Simulation summary

CsRbMg4Hg4As6 in Fmmm; DFT-HSE06; mean Rb–neighbor distance (20 nearest neighbors): 4.157 Å